Calculated properties

With PBE+D3(BJ)+SOC, we obtain for Ga substituting for Li in LiIn2 (space group P-3m1) (25% Ga) (remark: doubtful: the k-mesh, or the interpolation on it, may be too coarse) a density of states within about 0.4 eV of the Fermi energy of 0.428 states/eV per atom.
Calculations on SnSi3O8 (space group C2) with GGA-PBEsol yield a ΔHf of -2.47 eV per atom.
Calculations on In₂ScGaO₆ (space group No. 146) with PBEsol0 (remark: doubtful: it includes the strain energy of another functional's geometry) yield an enthalpy of mixing ΔH_mix from the R3c end members InScO₃ and InGaO₃ of 4.619 meV atom⁻¹.
With WC, we obtain for the (010) surface of SnGeSTe (space group Cm) (6.3 Å film) an E_vac − E_CBM of 4.12 eV.
Calculations on the (010) surface of PtNiSi2 (space group Pmn21) (10.8 Å film) with r²SCAN yield a workfunction of 4.96 eV.
With PET-OMat-S (machine-learned potential), we obtain for Ga2Al4As3Sb3 (space group Pm) a cell volume per atom of 26.8 Å³/atom.
With HSE06@PBE, we obtain for the AlInGa₄P₄As₂ (010) surface (space group No. 8) (5.9 Å slab) a calculated direct gap Eg,dir of 0.979 eV.
Calculations on a sheet of Sb2Se2Te (under +1.5% of biaxial strain in its plane) with HSEsol (remark: doubtful) yield an ionization energy of 5.55 eV.
Calculations on neutral interstitial F (Fᵢ) in BeSO₄ (beryllium sulfate) (space group No. 82) (30-atom supercell, elemental reference states) with PBEsol+D3 (remark: doubtful: it includes the strain energy of another functional's geometry) yield a defect formation enthalpy ΔHf of 0.52 eV.
With r²SCAN, we obtain for the Sn₂CGe (100) surface (space group No. 31) (7.8 Å slab) an E_vac − E_CBM of 4.13 eV.
Calculations on a neutral Sn vacancy (V_{Sn}) in a sheet of SnSe₂ (tin diselenide) (in-plane strain εxx = εyy = +0.5%, 36 atoms per cell) with HSE yield an E_vac − E_CBM of 5.17 eV.
Calculations on the RuCoAl₂ (110) surface (space group No. 123) (8.2 Å slab) with SevenNet-0 (machine-learned potential) yield a specific surface energy of 2.31 J m-2.
With GGA-PBE, we obtain for a neutral Si vacancy (V_{Si}) (site 7 of 7) in W₂Mo₂GeSi₇ (space group No. 6) (24-atom supercell, elemental reference states) (remark: doubtful: it includes the strain energy of another functional's geometry) a defect formation enthalpy ΔHf of 2.74 eV.
With GFN1-xTB (tight binding), we obtain for InBGaAl₂P₅ (space group No. 160) a cell volume per atom of 20.7 Å³/atom.
Experimentally, BN (hexagonal, P63/mmc) has a band gap of 5.9 eV (monolayer, 298 K, approximate value). Calculations on a sheet of BN (space group Fmm2) (4 layers) with HSE06@PBE yield a calculated band gap of 4.97 eV.
With r²SCAN, we obtain for a N dopant on an O site (N_{O}) (site 2 of 8) in ordered Hf₀.₂₅Ti₀.₇₅O₂ (space group No. 8) (12.5% N doping) a total magnetic moment per cell of 1 μB and a max. atomic spin moment ms of 0.565 μB.
Calculations on a Se dopant on an I site (Se_{I}) (next to 2 Cd) in CdMgBr₂I₂ (space group No. 25) (1 out of 8) with PBE+D3(BJ) yield a total magnetic moment per cell of 1.002 μB and a max. atomic spin moment ms of 0.485 μB.
With MACE-MPA-0 (machine-learned potential), we obtain for HfSnSiGeO₈ (space group No. 8) a cell volume per atom of 12.0 Å³/atom.
Experiment gives PbTiO3 (P4mm) a = 3.902, c = 4.147 Å (tetragonal). With GGA-PBEsol, we obtain for tetragonal perovskite lead titanate a length of lattice vector a of 3.865 angstrom.
Calculations on a neutral Se-on-S antisite in Mg2SSe (space group R-3m) (28-atom cell, from the pure elements) with PET-OMat-S (machine-learned potential) yield a defect formation enthalpy ΔHf of 0.40 eV.
With PBE+D3(BJ), we obtain for a two-dimensional crystal of InTe (indium monotelluride) (space group No. 194) (number of layers: 2) an average nearest-neighbor distance ⟨dNN⟩ of 2.825 angstrom, a separation of the outermost nuclei along the surface normal of 14.41 angstrom and an average layer spacing d_avg of 8.802 angstrom.
With GGA-PBE, we obtain for Ag (silver) (space group No. 225) a density of states within about 0.2 eV of the Fermi energy of 0.262 states/eV per atom and a mean carrier speed at the Fermi energy of 14.24 10⁵ m/s.
Calculations on a neutral Se vacancy (V_{Se}) (site 2 of 2) in Mo₂SSe₂Te (space group No. 156) (periodic cell with 24 atoms) with r²SCAN (remark: doubtful) yield a total magnetic moment per cell of 0.112 μB and a max. atomic spin moment ms of 0.035 μB.
Calculations on a sheet of Bi2SSeTe (space group R3m) (3 layers) with LDA (remark: doubtful) yield an E_vac − E_CBM of 4.75 eV.
With HSE06@PBE, we obtain for the ordered Mg₀.₇₅Zn₀.₂₅O (100) surface (space group No. 139) (6.4 Å slab) an E_vac − E_CBM of 2.31 eV.
In experiments on InGaO3 (β-Ga2O3 type, C2/m), the band gap is 3.3 eV (approximate). Calculations on InGaO₃ (space group No. 161) with GW (G0W0@PBEsol) yield a calculated band gap of 3.13 eV.
With r²SCAN, we obtain for fcc scandium dihydride a density of states within about 0.2 eV of the Fermi energy of 0.224 states/eV per atom and a mean carrier speed at the Fermi energy of 5.919 10⁵ m/s.
With LDA, we obtain for ordered FeTe₀.₂₅S₁.₇₅ (space group No. 146) (remark: doubtful: it includes the strain energy of another functional's geometry) a ΔHf of -0.71 eV per atom.
With MACE-MPA-0 (machine-learned potential), we obtain for the RhCoAl₂ (110) surface (space group No. 123) (4.2 Å slab) a specific surface energy of 2.01 J m-2.
With SevenNet-l3i5 (machine-learned potential), we obtain for a Bi dopant on a S site (Bi_{S}) in AgInSSe (space group No. 160) (1 out of 7) a substitutional energy of 1.24 eV.
Calculations on the CaGa₂C₂ (110) surface (space group No. 10) (10.2 Å slab) with GGA-PBEsol yield a calculated band gap of 0.00 eV.
With PBE0@PBE, we obtain for ordered InSe₀.₅S₀.₅ (space group No. 160) a calculated band gap of 1.76 eV.